## mercury cadmium sulfide (Hg<sub>2</sub>CdS<sub>3</sub>) (C2), wavelength: 193
DFT-HSE06 results
index of refraction at λ = 193 nm (HSE06): 2.13
Δn at 193 nm (HSE06 bands): 0.160

## PbNd2S4 (I-42d), wavelength: 193
DFT-HSE06 results
index of refraction at λ = 193 nm (HSE06): 1.91
Δn at 193 nm (HSE06 bands): 0.272